Computed values

According to LAK on r2SCAN geometries, an O atom (bonded to 1 In, 2 Ga and 1 Zn; 3.08 Å from the defect) at interstitial H (charge -1; as H on metal; nearest metals Zn at 1.8 Å, In at 1.9 Å, Ga at 2.6 Å, Zn at 2.7 Å and Ga at 3.4 Å) in low-density a-InGaZnO$_{4}$ model with ρ = 5.53 g·cm⁻³ (remark: such values missed their lab check; a learned potential made the glass; usually not the lowest form at this charge) has a C_Q(¹⁷O) of 2.15 MHz.